Computed values

According to DD-PBE0 on HSE06 geometries, Mn on Ga's site next to S on N's site in wurtzite GaN (P63mc) (charge 0, spin 5/2, about Cs symmetry, nucleus: Ga with 4 N at 1.91 to 1.96 Å, 3.22 Å from the atom with the most spin, mean of 2 alike) has a ⁶⁹Ga quadrupole coupling constant of -9.72 MHz and a spin-up minus spin-down electron count in the atom's Voronoi cell of 0.009 electrons.

At the RPBE//r2SCAN+rVV10 level, the etch step *NbO + *F → NbOF(g) (the Nb is an adatom, and takes F from the terrace) on Nb(110) at a terrace loading of 0.8 F/nm² (cell area 1.23 nm²) (remark: not checked against measurements; its electronic state is in doubt) shows a reaction energy to the adsorbed products, before desorption of -0.36 eV.